Calculated properties

The reaction pyrrole → NC4H4* + H* (by N-H scission) on clean W(110) surface (surface cell area 1.13 nm²) was studied in r²SCAN+rVV10, where its Bader atomic charge of the W atom taking part in the reaction, at the transition state equals 0.38 e, its Bader atomic charge of the N atom taking part in the reaction, at the transition state equals -1.03 e and its Bader atomic charge of the H atom taking part in the reaction, at the transition state equals 0.04 e.